crystal  space group  case  theory  remark  result
Ti2Cu3Al  P63/mmc, #194  (10-10) slab, film 12.8 angstroms in thickness  HSE06  -  electronic DOS in a window of about ±0.2 eV centered on the Fermi energy 0.408 states/eV per atom; electron spin polarization in an energy window around E_F 11.95 %; highest spin magnetic moment among all atomic sites 1.444 μ_B
Hf4Pd  I4/mmm, #139  (110) slab, film 6.8 angstroms in thickness  MVS  -  electronic DOS in a window of about ±0.2 eV centered on the Fermi energy 0.912 states/eV per atom
Ta5Rh  Cmmm, #65  (010) slab, film 6.8 angstroms in thickness  r2SCAN+SOC  -  electronic DOS in a window of about ±0.2 eV centered on the Fermi energy 1.008 states/eV per atom
In2Al  Fddd  (010) surface, 4.8 Å film  HSE06  -  electronic DOS in a window of about ±0.2 eV centered on the Fermi energy 0.503 states/eV per atom
RuCuAl3  I4mm, #107  (110) slab, film 4.4 angstroms in thickness  LDA  doubtful  electronic DOS in a window of about ±0.2 eV centered on the Fermi energy 0.501 states/eV per atom
AgAl3  P4/nmm, #129  (110) slab, film 10.2 angstroms in thickness  r2SCAN+SOC  -  electronic DOS in a window of about ±0.2 eV centered on the Fermi energy 0.429 states/eV per atom
HfTi2MoN4  P-3m1, #164  (11-20) slab, film 4.4 angstroms in thickness  HSE06  -  electronic DOS in a window of about ±0.2 eV centered on the Fermi energy 0.387 states/eV per atom
Ta4Rh5In  P4/mmm, #123  (101) slab, film 8.5 angstroms in thickness  PBEsol  -  electronic DOS in a window of about ±0.2 eV centered on the Fermi energy 0.869 states/eV per atom
TiTaB3  Cmcm, #63  -  SCAN+rVV10  -  electronic DOS in a window of about ±0.2 eV centered on the Fermi energy 0.153 states/eV per atom
Co3CuAl2  P4mm  -  HSE06  -  electronic DOS in a window of about ±0.2 eV centered on the Fermi energy 0.330 states/eV per atom; electron spin polarization in an energy window around E_F -30.04 %; highest spin magnetic moment among all atomic sites 1.800 μ_B
Mg3IrAu2  P4/mmm, #123  (110) slab, film 11.0 angstroms in thickness  r2SCAN  -  electronic DOS in a window of about ±0.2 eV centered on the Fermi energy 0.374 states/eV per atom
CoAl3  P42/mnm  (100) surface, 15.5 Å film  OFR2  -  electronic DOS in a window of about ±0.2 eV centered on the Fermi energy 0.443 states/eV per atom